{"compound": "Ba2IrN2", "space_group": "I4/mmm", "system": "(110) surface plane", "method": "r²SCAN", "γ_surf [J/m²]": 0.43}
{"compound": "Mn2Fe7", "space_group": "P-3m1", "system": "(10-13) surface plane", "method": "r²SCAN", "γ_surf [J/m²]": 2.19}
{"compound": "wurtzite boron phosphide", "space_group": "P63mc", "system": "(21-30) surface plane", "method": "r²SCAN", "γ_surf [J/m²]": 1.73}
{"compound": "Ca2CdAs2", "space_group": "Cmc21", "system": "(010) surface plane", "method": "r2SCAN+rVV10", "γ_surf [J/m²]": 0.96}